DFT results

Task: estimate the r2SCAN ΔSCF on r2SCAN+rVV10 geometries result for a surface Ir atom (bonded to 9 Ir, and to N of the adsorbate; 0.2 Å above the adsorbate-free surface's top heavy atom; one of 2 alike) beside intact adsorbed Hf(NEtMe)4 on clean (111) surface of iridium (areal coverage of 0.63 per square nanometer) (remark: its lab check passed, but had no case like this).
Answer: Ir 4f7/2 core-level binding energy relative to EF (calibrated against one experimental peak) 60.65 eV, Ir 4f7/2 BE shift from the substrate signal -0.15 eV, Ir 4f7/2 CLS in the initial-state approximation, relative to the substrate peak -0.27 eV and Ir 4f7/2 final-state shift vs. the substrate line 0.12 eV